Relaxed structures from a DFT study of a Si vacancy near the interface of SiO2 on relaxed Si0.25Ge0.75(001)

They can include metastable forms and reference structures, such as a clean host or a free molecule. Learned potentials proposed many of the starting structures, and made any amorphous part.

A periodic cell (Ge140H8O144Si131, charge -1, net moment 1 μB), relaxed in HSE06:
423
Lattice="11.2212 11.2212 0 -11.2212 11.2212 0 0.0683 0.5976 30.4881" pbc="T T T"
O -0.582 5.505 0.112
O -0.613 16.748 0.132
O -0.055 11.565 0.335
O -0.078 0.317 0.364
O 3.596 11.127 0.435
Ge 1.699 7.414 0.493
O -5.835 9.287 0.472
O 5.384 9.3 0.457
O -7.633 11.106 0.467
Ge -4.543 12.394 0.499
Ge 6.69 12.395 0.495
Ge 1.685 18.641 0.506
Si 4.805 4.821 0.732
Si -4.524 6.376 0.736
Si 4.812 16.036 0.723
Si 0.98 1.479 0.823
Si -1.114 10.393 0.773
Si 10.09 10.376 0.835
Si 0.985 12.732 0.829
Si -4.532 17.606 0.753
Si -1.564 4.48 0.898
Si -1.578 15.707 0.918
Si -5.325 8.363 1.73
Si 5.887 8.38 1.723
Si -8.453 11.595 1.831
Si 2.779 11.605 1.808
Ge 2.919 5.81 1.887
Ge 0.108 8.657 1.931
Ge -5.542 14.155 1.935
Ge 5.688 14.155 1.931
Ge 2.919 17.027 1.877
Ge -2.859 11.407 2.007
Ge 8.35 11.416 2.037
Ge 0.107 19.867 1.968
Ge -0.157 3.029 2.123
Ge -0.168 14.255 2.143
Ge -2.879 5.758 2.316
Ge -2.894 16.982 2.338
Ge 1.465 4.405 3.34
Ge -6.92 7.27 3.282
Ge 4.299 7.278 3.287
Ge -4.146 9.822 3.313
Ge 7.062 9.825 3.325
Ge -9.631 10.027 3.32
Ge 1.59 10.033 3.298
Ge -7.048 12.837 3.332
Ge 4.179 12.837 3.325
Ge 1.466 15.631 3.344
Ge -1.346 7.293 3.411
Ge -1.353 18.507 3.434
Ge -1.509 1.603 3.526
Ge -1.52 12.813 3.525
Ge -4.198 15.417 3.59
Ge 7.036 15.422 3.578
Ge 0.05 0.147 4.746
Si 2.915 8.636 4.748
Ge -5.615 11.317 4.677
Ge 5.599 11.321 4.686
Ge 0.05 11.365 4.74
Si 2.837 3.016 4.769
Ge -5.632 5.763 4.777
Ge 0.041 5.801 4.771
Ge 5.581 5.764 4.787
Si -8.298 8.629 4.751
Si -2.729 8.622 4.828
Si 8.483 8.623 4.838
Si 2.84 14.235 4.764
Ge 0.042 17.018 4.784
Si -2.773 2.954 4.993
Si -2.781 14.165 4.997
Ge 1.445 1.605 6.139
Ge -4.146 7.178 6.144
Ge 1.48 7.236 6.127
Si -6.977 9.987 6.145
Si 4.238 9.989 6.15
Ge 1.444 12.825 6.135
Ge 1.484 18.459 6.129
Si -1.349 4.398 6.197
Si 4.186 4.382 6.17
Ge 7.07 7.177 6.153
Si -1.35 9.992 6.165
Si 9.87 9.997 6.167
Ge -4.224 12.716 6.196
Ge 7.004 12.724 6.19
Si -1.353 15.611 6.199
Si 4.194 15.604 6.158
Ge -5.578 8.611 7.536
Ge 5.637 8.611 7.542
Ge -8.358 11.39 7.546
Ge 2.858 11.392 7.55
Ge 5.601 14.21 7.548
Ge 0.04 3.003 7.57
Ge -2.747 5.778 7.58
Ge 2.832 5.786 7.566
Ge 0.033 8.61 7.565
Ge -2.744 11.354 7.578
Ge 8.479 11.363 7.576
Ge -5.627 14.201 7.556
Ge 0.038 14.219 7.57
Ge -2.748 16.995 7.583
Ge 2.841 17.005 7.556
Ge 0.038 19.837 7.563
Ge -1.372 1.599 8.989
Ge -4.159 4.356 8.988
Ge 1.452 4.373 9.008
Ge -6.989 7.214 8.969
Ge -1.383 7.212 9.011
Ge 4.228 7.214 8.977
Ge -9.754 9.991 9.001
Ge -4.159 9.968 8.997
Ge 1.462 9.987 9.001
Ge 7.071 9.97 8.99
Ge -7.013 12.821 9.015
Ge -1.379 12.817 8.99
Ge 4.219 12.829 9.003
Ge -4.166 15.571 8.987
Ge 1.456 15.6 8.995
Ge -1.377 18.438 9.003
Si -2.74 2.991 10.386
Ge 0.014 5.761 10.407
Si -8.354 8.597 10.391
Si -2.787 8.602 10.398
Si 2.861 8.601 10.396
Ge -5.57 11.401 10.405
Ge 0.033 11.399 10.408
Ge 5.656 11.404 10.389
Si -8.368 14.235 10.415
Si -2.748 14.208 10.386
Si 2.86 14.241 10.396
Ge -5.606 16.996 10.38
Ge 0.02 16.986 10.397
Ge 5.624 17.009 10.383
Si -2.778 19.825 10.392
Ge 0.039 22.625 10.412
Si -6.977 9.977 11.744
Si -1.413 9.983 11.725
Si 4.259 9.983 11.731
Si -1.394 21.199 11.726
Si -1.386 4.35 11.774
Ge -4.194 7.218 11.795
Ge 1.471 7.165 11.773
Ge 7.099 12.838 11.785
Ge -9.754 12.852 11.812
Ge -4.15 12.858 11.798
Ge 1.478 12.856 11.783
Si -7.002 15.611 11.776
Si -1.391 15.585 11.754
Si 4.226 15.62 11.764
Ge -4.187 18.43 11.766
Ge 1.472 18.398 11.769
Ge -2.784 5.747 13.14
Ge -0.036 8.571 13.072
Ge -8.301 11.395 13.149
Ge 2.928 11.404 13.125
Ge -2.809 16.949 13.125
Ge -0.027 19.787 13.095
Ge 0.041 3.047 13.233
Ge 2.872 5.761 13.236
Ge -5.637 8.625 13.224
Ge 5.574 8.59 13.184
Ge -2.735 11.388 13.161
Ge 8.503 11.374 13.169
Ge -5.551 14.328 13.191
Ge 0.041 14.269 13.182
Ge 5.666 14.299 13.151
Ge 2.861 16.97 13.226
Ge 1.415 9.975 14.389
Ge 1.417 21.186 14.44
Ge -1.39 7.131 14.545
Ge 7.102 9.925 14.549
Ge -1.406 18.334 14.524
Ge -4.151 10.008 14.607
Ge -1.354 12.846 14.568
Ge 4.356 12.841 14.563
Ge 9.873 12.815 14.617
Ge -6.904 12.865 14.575
Ge 4.225 7.179 14.698
Ge 1.458 15.592 14.713
Ge 7.017 15.696 14.671
Ge -4.264 15.797 14.713
Ge 4.159 18.447 14.691
Ge 1.481 4.386 14.754
Si -2.727 8.582 15.912
Si 2.663 8.606 15.889
Ge 0.116 11.393 15.886
Si 8.435 14.221 15.944
Si -2.759 14.291 15.858
Si -2.739 19.744 15.924
Ge 5.774 11.37 15.973
Ge -5.49 11.462 16.041
Si -8.37 14.06 16.04
Si 2.906 14.118 16.016
Si 2.652 19.834 15.99
Ge 0.098 22.564 15.963
Ge 0.012 5.867 16.132
Ge -0.002 17.059 16.099
Ge 5.629 17.163 16.177
Ge 5.393 5.773 16.332
Ge 3.773 10.387 16.991
Si -0.943 9.614 17.054
Ge -7.446 10.412 17.066
Si -9.173 12.102 17.138
Si 2.066 12.109 17.084
Si -0.944 20.735 17.087
Si 0.793 7.924 17.24
Si 7.23 12.78 17.326
Si -4.044 12.99 17.277
Si 0.769 19.047 17.284
Ge -1.31 4.187 17.414
Si 6.984 7.361 17.364
Ge -1.314 15.411 17.409
Si 4.293 15.525 17.358
Si -4.098 7.438 17.476
H -0.268 3.17 17.907
O -5.056 14.109 17.937
H -0.289 14.372 17.891
O 8.428 12.164 18.299
O -3.411 17.556 18.324
O -3.263 6.443 18.442
O 6.465 8.524 18.446
O -3.003 12.367 18.399
O -4.743 8.561 18.507
H 3.964 10.043 18.466
H -7.236 10.088 18.544
O -1.452 10.154 18.527
Si 5.552 13.885 18.514
O 3.331 16.31 18.477
O -1.37 21.168 18.626
O 1.87 12.052 18.745
O -9.356 12.044 18.801
O 3.911 4.32 18.925
O 0.962 7.824 18.898
O 4.393 12.791 18.918
O 0.839 18.86 18.939
Si -6.095 14.431 19.132
Si -2.256 5.437 19.201
Si -2.428 16.604 19.15
O 1.414 5.346 19.296
Si -2.317 11.241 19.344
O -6.923 13.045 19.34
Si 8.976 11.079 19.368
O 0.917 16.366 19.613
Si 2.968 12.789 19.678
Si 2.425 15.838 19.732
O -1.024 6.288 19.821
O 2.372 14.259 19.846
Si 2.592 4.428 19.876
Si 0.556 6.601 19.87
Si 6.627 9.147 19.922
Si -8.432 12.798 19.882
O 6.157 14.405 19.924
O -1.352 17.561 19.92
Si -4.593 9.225 19.98
O 7.648 10.397 19.996
O -3.571 10.468 20.023
Si 0.243 17.786 19.994
O 2.008 2.963 20.147
O -3.308 15.795 20.263
O -1.304 11.924 20.434
O -3.073 4.789 20.453
O -6.044 9.731 20.538
O 5.171 9.652 20.468
O 9.934 11.786 20.495
Si -4.795 15.407 20.807
O 7.158 8.049 21.008
Si 6.711 15.477 20.97
O -4.056 8.121 21.054
O 3.223 12.187 21.139
O 3.016 16.36 21.129
O 5.622 16.665 21.087
O 3.847 7.502 21.234
O -5.653 16.748 21.152
O 3.021 4.998 21.321
O -8.172 12.09 21.286
O 4 18.742 21.251
O 0.906 6.874 21.419
O 0.631 18.212 21.501
Si 4.359 8.967 21.693
Si 4.238 17.213 21.696
Si 4.172 6.015 21.776
Si -6.827 8.998 21.763
Si -0.666 11.511 21.875
Si 10.469 11.39 21.979
O -1.172 9.999 22.088
O 0.947 11.495 22.1
O 3.089 9.827 22.181
O -4.632 14.52 22.153
O -1.259 21.095 22.164
O -8.155 9.744 22.284
O -10.38 11.34 22.309
Si 2.549 11.352 22.331
O 6.871 14.704 22.371
Si -8.775 11.234 22.488
Si 6.898 8.002 22.604
Si -4.285 8.105 22.658
O 5.459 8.722 22.884
Si 0.482 6.738 22.964
O -5.721 8.818 22.958
O -1.283 12.488 22.994
O 9.788 12.385 23.05
O -4.273 17.705 23.128
Si 0.412 17.982 23.077
O -4.257 6.583 23.178
O -0.71 7.754 23.265
O 4.187 17.087 23.304
O -0.167 5.317 23.375
O 4.161 5.996 23.388
O 8.03 8.748 23.447
O -3.127 8.902 23.426
Si -1.536 9.103 23.363
O -0.295 16.564 23.409
Si -1.628 20.288 23.498
Si -4.772 14.186 23.722
O -0.629 19.056 23.654
O 3.076 11.88 23.772
O 1.776 7.005 23.898
O -8.24 11.775 23.917
Si 6.535 14.291 23.889
O 1.82 18.117 23.855
O -6.091 13.301 23.984
O 5.15 13.48 24.033
O -3.544 13.242 24.148
Si -1.958 13.102 24.317
O -1.352 3.362 24.441
Si 9.261 13.115 24.386
O 7.658 13.252 24.389
Si 3.166 17.502 24.491
Si -1.079 4.914 24.649
Si -4.04 5.94 24.648
Si 3.101 6.359 24.555
O -1.337 14.543 24.59
O -4.799 15.575 24.574
Si -4.141 17.062 24.599
O -1.113 9.791 24.725
O 6.514 15.682 24.738
Si -1.149 16.12 24.71
O -2.446 5.764 24.824
Si 4.066 12.595 24.842
O -1.458 21.175 24.796
Si -7.187 12.542 24.885
O -2.562 16.884 24.887
O 2.837 16.186 25.347
O 2.768 5.006 25.357
O 3.895 18.591 25.436
O 6.386 6.881 25.649
O 3.79 7.422 25.553
O -1.677 12.176 25.608
O -4.706 6.986 25.707
O 9.7 12.335 25.731
O 3.181 13.62 25.716
O -7.998 13.671 25.694
Si -0.953 10.784 25.944
O 4.764 11.564 25.901
O -0.248 5.138 26.009
Si 10.21 10.837 26.021
O -6.493 11.551 25.975
O -0.28 16.423 26.03
O 0.639 10.976 26.145
O 0.603 22.016 26.154
Si 3.232 3.884 26.409
Si -6.059 7.566 26.426
Si 5.133 7.58 26.443
Si 3.241 15.062 26.418
O 5.23 9.155 26.839
O -6.033 9.126 26.878
O 4.681 15.352 27.087
O -6.556 15.457 27.062
Si -6.733 10.552 27.239
Si 4.524 10.584 27.188
O -1.59 10.118 27.273
O 9.568 10.211 27.366
O -8.337 10.408 27.412
O 2.918 10.456 27.362
Si -9.81 11.022 27.538
Si 1.451 11.077 27.537
O 2.219 3.829 27.641
Si -0.476 5.08 27.595
O 2.211 15.08 27.637
Si -0.486 16.316 27.616
O 5.015 6.739 27.821
O -9.877 12.595 27.848
O 4.984 17.89 27.76
O -1.976 5.585 27.959
O 1.405 12.617 27.967
O -1.985 16.809 27.989
O -0.255 14.789 28.149
O -0.255 3.562 28.155
Si -5.978 16.406 28.229
Si 5.25 16.356 28.213
O 0.599 6.102 28.26
O 6.819 15.982 28.331
O 0.592 17.325 28.293
Si 1.197 2.868 28.408
Si 1.207 14.132 28.443
O -4.418 15.995 28.352
O 0.658 10.194 28.636
O 5.059 11.158 28.63
Si -0.895 9.708 28.67
O -6.187 11.136 28.666
Si -0.934 20.947 28.726
O 0.617 21.442 28.697
O -0.867 8.13 28.946
O -0.884 19.357 28.934
Si -3.139 5.436 29.067
Si -3.15 16.66 29.092
Si 0.216 7.054 29.519
Si 0.193 18.289 29.536
O -3.685 6.831 29.735
H -3.806 13.545 29.731
H 7.449 13.547 29.741
O -6.695 16.199 29.662
O 4.545 16.179 29.655
O -3.685 18.058 29.758
O -1.695 10.438 29.863
O 9.486 10.395 29.949
O 1.568 2.848 29.97
O 1.557 14.172 30.011
O -2.543 4.484 30.253
Si -6.116 11.324 30.3
Si 5.114 11.336 30.27
O -2.558 15.703 30.277
H 2.772 9.02 30.425
H 2.751 20.253 30.437

A periodic cell (Ge140H8O144Si131, charge -2), relaxed in HSE06:
423
Lattice="11.2212 11.2212 0 -11.2212 11.2212 0 0.0683 0.5976 30.4881" pbc="T T T"
O -0.592 5.512 0.107
O -0.621 16.754 0.124
O -0.058 11.561 0.334
O -0.076 0.318 0.36
O 3.595 11.124 0.434
Ge 1.697 7.413 0.494
O -5.833 9.286 0.464
O 5.386 9.298 0.453
O -7.632 11.107 0.46
Ge -4.542 12.394 0.498
Ge 6.691 12.396 0.498
Ge 1.683 18.64 0.504
Si 4.805 4.818 0.731
Si -4.522 6.376 0.736
Si 4.812 16.038 0.722
Si 0.981 1.479 0.823
Si -1.115 10.39 0.779
Si 10.092 10.375 0.832
Si 0.985 12.727 0.827
Si -4.532 17.603 0.75
Si -1.564 4.48 0.898
Si -1.577 15.707 0.916
Si -5.325 8.365 1.726
Si 5.887 8.378 1.721
Si -8.451 11.592 1.828
Si 2.778 11.601 1.809
Ge 2.918 5.808 1.886
Ge 0.108 8.654 1.935
Ge -5.543 14.154 1.936
Ge 5.685 14.156 1.932
Ge 2.919 17.027 1.877
Ge -2.86 11.407 2.009
Ge 8.352 11.414 2.036
Ge 0.106 19.867 1.967
Ge -0.156 3.029 2.122
Ge -0.166 14.255 2.138
Ge -2.88 5.756 2.318
Ge -2.895 16.979 2.337
Ge 1.465 4.405 3.342
Ge -6.92 7.271 3.28
Ge 4.3 7.277 3.285
Ge -4.149 9.821 3.313
Ge 7.061 9.823 3.324
Ge -9.631 10.027 3.319
Ge 1.589 10.031 3.3
Ge -7.048 12.834 3.332
Ge 4.177 12.834 3.324
Ge 1.464 15.629 3.342
Ge -1.347 7.291 3.414
Ge -1.355 18.505 3.434
Ge -1.509 1.602 3.526
Ge -1.519 12.814 3.524
Ge -4.199 15.416 3.591
Ge 7.034 15.421 3.579
Ge 0.05 0.146 4.747
Si 2.914 8.633 4.749
Ge -5.617 11.316 4.679
Ge 5.598 11.319 4.685
Ge 0.049 11.364 4.741
Si 2.836 3.014 4.77
Ge -5.634 5.762 4.778
Ge 0.04 5.799 4.774
Ge 5.58 5.762 4.789
Si -8.299 8.627 4.751
Si -2.732 8.621 4.829
Si 8.481 8.621 4.838
Si 2.836 14.232 4.762
Ge 0.041 17.016 4.783
Si -2.775 2.952 4.994
Si -2.782 14.163 4.998
Ge 1.444 1.603 6.142
Ge -4.148 7.178 6.146
Ge 1.479 7.234 6.13
Si -6.979 9.986 6.147
Si 4.236 9.986 6.15
Ge 1.442 12.823 6.137
Ge 1.482 18.457 6.129
Si -1.351 4.395 6.199
Si 4.184 4.38 6.172
Ge 7.069 7.176 6.155
Si -1.352 9.991 6.166
Si 9.868 9.995 6.167
Ge -4.225 12.715 6.199
Ge 7.002 12.722 6.191
Si -1.355 15.609 6.2
Si 4.188 15.601 6.154
Ge -5.58 8.61 7.538
Ge 5.634 8.608 7.545
Ge 5.596 14.209 7.545
Ge 0.038 3.001 7.573
Ge -2.749 5.777 7.582
Ge 2.83 5.782 7.571
Ge 0.03 8.609 7.567
Ge -8.359 11.388 7.55
Ge -2.746 11.352 7.581
Ge 2.855 11.388 7.551
Ge 8.477 11.36 7.577
Ge -5.63 14.198 7.56
Ge 0.034 14.216 7.573
Ge -2.751 16.991 7.587
Ge 2.838 17.001 7.556
Ge 0.035 19.835 7.564
Ge -1.375 1.595 8.991
Ge 1.451 4.369 9.014
Ge -6.992 7.211 8.967
Ge -1.382 7.208 9.015
Ge 4.227 7.21 8.982
Ge -9.758 9.99 9.003
Ge -4.163 9.967 9.001
Ge 1.461 9.982 9.005
Ge 7.068 9.966 8.992
Ge -7.016 12.82 9.022
Ge -1.384 12.816 8.995
Ge 4.216 12.826 9.002
Ge -4.169 15.57 8.992
Ge 1.452 15.598 8.997
Ge 7.055 15.575 8.986
Ge -1.38 18.436 9.006
Si -2.747 2.991 10.38
Ge 0.011 5.757 10.413
Si -8.354 8.594 10.388
Si -2.789 8.601 10.399
Si 2.856 8.593 10.403
Ge -5.573 11.399 10.412
Ge 0.031 11.397 10.411
Ge 5.652 11.401 10.39
Si -8.372 14.231 10.425
Si -2.755 14.205 10.394
Si 2.857 14.239 10.396
Ge -5.611 16.991 10.389
Ge 0.016 16.984 10.402
Ge 5.622 17.01 10.383
Si -2.783 19.821 10.395
Ge 0.04 22.627 10.415
Si -6.988 9.978 11.746
Si -1.416 9.981 11.728
Si 4.259 9.976 11.733
Si -1.397 21.198 11.723
Si -1.392 4.34 11.771
Ge -4.197 7.22 11.8
Ge 1.476 7.15 11.787
Ge -9.758 12.848 11.823
Ge 7.098 12.834 11.783
Ge -4.163 12.863 11.812
Ge 1.476 12.855 11.786
Si -7.004 15.607 11.788
Si -1.399 15.586 11.76
Si 4.223 15.619 11.763
Ge -4.19 18.425 11.772
Ge 1.469 18.4 11.769
Ge -2.784 5.746 13.136
Ge -0.04 8.563 13.07
Ge 2.926 11.399 13.124
Ge 5.664 14.297 13.148
Ge -2.821 16.941 13.14
Ge -0.028 19.791 13.095
Ge 0.042 3.06 13.238
Ge -5.639 8.633 13.225
Ge 5.564 8.579 13.194
Ge -8.287 11.406 13.16
Ge -2.741 11.388 13.163
Ge 8.502 11.373 13.169
Ge -5.576 14.311 13.218
Ge 0.038 14.269 13.184
Ge 2.86 16.972 13.226
Ge 2.855 5.733 13.261
Ge 1.411 9.969 14.387
Ge 1.413 21.196 14.433
Ge -1.385 7.121 14.549
Ge 7.105 9.919 14.544
Ge -1.409 18.338 14.519
Ge -4.16 10.019 14.617
Ge -1.361 12.848 14.571
Ge 4.355 12.839 14.561
Ge 9.884 12.805 14.61
Ge -6.966 12.9 14.627
Ge 4.224 7.156 14.71
Ge 1.454 15.596 14.714
Ge 7.02 15.692 14.668
Ge -4.289 15.799 14.728
Ge 4.156 18.453 14.691
Ge 1.526 4.299 14.789
Si -2.729 8.58 15.903
Si 2.662 8.597 15.884
Ge 0.111 11.388 15.883
Si 8.442 14.215 15.934
Si -2.765 14.298 15.858
Si -2.72 19.76 15.928
Ge 5.775 11.365 15.968
Ge -5.506 11.481 16.038
Si 2.902 14.117 16.013
Si 2.654 19.851 15.982
Ge 0.118 22.579 15.976
Ge 0.041 5.843 16.105
Ge -0.003 17.071 16.098
Si -8.209 14.203 16.216
Ge 5.629 17.161 16.169
Ge 5.391 5.788 16.388
Ge 3.77 10.381 16.984
Si -0.943 9.603 17.051
Ge -7.472 10.443 17.059
Si 2.063 12.103 17.078
Si -9.149 12.196 17.071
Si -0.931 20.756 17.076
Si 0.789 7.906 17.229
Si 7.231 12.782 17.318
Si -4.045 12.992 17.279
Si 0.776 19.064 17.274
Ge -1.303 4.19 17.401
Si 6.995 7.396 17.354
Ge -1.322 15.427 17.406
Si 4.294 15.524 17.353
Si -4.097 7.435 17.469
H -0.275 3.167 17.909
H -0.296 14.392 17.898
O -5.017 14.129 17.965
O 8.423 12.169 18.299
O -3.406 17.592 18.331
O -3.261 6.447 18.443
O 6.485 8.565 18.447
O -2.995 12.356 18.393
O -4.747 8.556 18.5
H 3.962 10.043 18.461
H -7.264 10.098 18.534
O -1.447 10.142 18.529
Si 5.551 13.883 18.507
O 3.338 16.308 18.48
O -1.372 21.173 18.621
O 1.868 12.044 18.741
O -9.341 12.099 18.751
O 0.959 7.814 18.89
O 4.389 12.792 18.916
O 0.858 18.872 18.932
O 3.947 4.367 19.017
Si -6.074 14.452 19.144
Si -2.425 16.634 19.147
Si -2.252 5.433 19.189
O 1.42 5.342 19.341
Si -2.316 11.231 19.338
Si 8.984 11.088 19.363
O -6.896 13.066 19.355
O 0.923 16.378 19.617
Si 2.962 12.789 19.67
Si 2.426 15.836 19.73
O -1.025 6.281 19.828
O 2.358 14.257 19.835
Si 2.606 4.439 19.931
Si 0.553 6.604 19.877
Si 6.64 9.169 19.926
Si -8.418 12.806 19.854
O 6.15 14.4 19.924
O -1.339 17.585 19.916
Si -4.595 9.218 19.971
O 7.663 10.415 20.021
O -3.569 10.458 20.021
Si 0.255 17.804 19.985
O 2.041 2.967 20.197
O -3.29 15.83 20.278
O -3.073 4.782 20.442
O -1.305 11.914 20.436
O -6.044 9.721 20.538
O 5.181 9.667 20.476
O 9.95 11.799 20.485
Si -4.77 15.413 20.819
O -4.058 8.11 21.043
O 7.161 8.062 21.012
Si 6.714 15.473 20.962
O 3.215 12.194 21.137
O 3.022 16.341 21.132
O 5.626 16.662 21.086
O -8.168 12.042 21.236
O -5.645 16.737 21.193
O 3.995 18.732 21.249
O 3.869 7.507 21.252
O 3.005 5.024 21.383
O 0.888 6.917 21.425
O 0.645 18.232 21.495
Si 4.372 8.978 21.699
Si 4.24 17.204 21.693
Si 4.185 6.022 21.804
Si -6.828 8.988 21.76
Si -0.667 11.502 21.874
Si 10.482 11.401 21.967
O -1.162 9.986 22.087
O 0.945 11.494 22.108
O 3.096 9.833 22.184
O -4.577 14.524 22.166
O -1.251 21.107 22.155
O -8.152 9.731 22.297
O -10.371 11.347 22.311
Si 2.549 11.356 22.328
O 6.877 14.703 22.366
Si -8.764 11.23 22.465
Si 6.907 8.019 22.607
Si -4.285 8.093 22.645
O 5.471 8.744 22.894
Si 0.491 6.758 22.972
O -5.72 8.802 22.954
O 9.8 12.394 23.042
O -1.293 12.47 23
O -4.261 17.725 23.137
Si 0.425 18.003 23.068
O -4.252 6.572 23.171
O -0.69 7.772 23.325
O 4.191 17.082 23.304
O -0.158 5.333 23.374
O 4.19 6.021 23.419
O 8.042 8.764 23.448
O -3.128 8.888 23.414
Si -1.541 9.108 23.37
O -0.284 16.587 23.405
Si -1.616 20.305 23.491
Si -4.749 14.193 23.73
O -0.613 19.077 23.653
O 3.079 11.887 23.77
O 1.792 7.015 23.901
O -8.221 11.793 23.887
Si 6.544 14.29 23.884
O 1.831 18.13 23.852
O -6.079 13.322 23.983
O 5.161 13.476 24.033
O -3.54 13.234 24.183
Si -1.948 13.111 24.32
O -1.345 3.373 24.428
Si 9.274 13.123 24.376
O 7.67 13.253 24.386
O -1.339 14.564 24.546
Si 3.173 17.506 24.486
Si -1.071 4.924 24.644
Si -4.034 5.937 24.643
Si 3.111 6.37 24.568
O -4.776 15.584 24.581
Si -4.13 17.076 24.604
O -1.165 9.835 24.725
O 6.524 15.679 24.738
Si -1.143 16.137 24.699
O -2.44 5.769 24.825
Si 4.07 12.597 24.839
O -1.448 21.194 24.788
Si -7.18 12.553 24.869
O -2.549 16.907 24.893
O 2.834 16.194 25.348
O 2.768 5.014 25.361
O 3.902 18.594 25.434
O 3.787 7.43 25.579
O -1.63 12.223 25.631
O 6.391 6.888 25.658
O -4.699 6.986 25.702
O 9.719 12.351 25.726
O 3.189 13.628 25.71
O -7.995 13.675 25.686
O 4.762 11.566 25.903
O -0.244 5.139 26.007
Si -0.949 10.805 25.95
Si 10.223 10.85 26.014
O -6.492 11.557 25.963
O -0.274 16.413 26.026
O 0.65 10.946 26.141
O 0.615 22.023 26.15
Si 3.235 3.886 26.405
Si -6.05 7.571 26.421
Si 3.243 15.069 26.415
Si 5.14 7.585 26.455
O 5.242 9.16 26.849
O -6.022 9.133 26.867
O 4.682 15.364 27.083
O -6.552 15.461 27.058
Si -6.725 10.558 27.229
Si 4.53 10.588 27.192
O -1.589 10.143 27.281
O 9.579 10.224 27.36
O -8.328 10.408 27.406
O 2.925 10.452 27.37
Si -9.8 11.024 27.535
Si 1.456 11.069 27.534
O 2.227 3.828 27.641
Si -0.474 5.078 27.593
O 2.214 15.077 27.634
Si -0.484 16.312 27.613
O 5.026 6.741 27.833
O -9.865 12.595 27.849
O 4.994 17.9 27.759
O 1.401 12.615 27.945
O -1.973 5.581 27.957
O -1.983 16.805 27.985
O -0.249 3.559 28.15
O -0.253 14.786 28.148
Si -5.974 16.405 28.23
Si 5.253 16.364 28.211
O 0.6 6.098 28.261
O 6.82 15.983 28.33
O 0.592 17.322 28.289
Si 1.203 2.869 28.408
Si 1.209 14.126 28.436
O -4.415 15.99 28.351
O 0.661 10.199 28.642
O 5.064 11.167 28.632
Si -0.893 9.714 28.672
O -6.181 11.141 28.658
Si -0.926 20.951 28.719
O 0.626 21.442 28.692
O -0.863 8.132 28.929
O -0.879 19.36 28.919
Si -3.136 5.435 29.067
Si -3.147 16.656 29.09
Si 0.215 7.056 29.516
Si 0.193 18.29 29.53
O -3.681 6.83 29.734
H -3.806 13.543 29.729
H 7.445 13.545 29.739
O -6.693 16.192 29.66
O 4.545 16.186 29.651
O -3.682 18.055 29.755
O -1.695 10.43 29.87
O 9.492 10.396 29.942
O 1.57 2.851 29.97
O 1.562 14.156 30.002
O -2.542 4.481 30.252
Si -6.114 11.326 30.295
Si 5.116 11.337 30.273
O -2.554 15.699 30.273
H 2.768 9.019 30.422
H 2.749 20.25 30.432
